compound & symmetry & theory & energy of formation [eV/atom] \\
\hline
Ca$_3$CuAl$_3$Si$_2$ & P$\bar{6}$2m & r2SCAN & -0.45 \\
CsRb$_3$Ni$_2$O$_4$ & Amm2 & r2SCAN & -1.30 \\